Simulation summary

When the hafnium beryllium boride HfBeB in #187 is calculated with r²SCAN+rVV10, the enthalpy of formation is -0.67 eV atom⁻¹.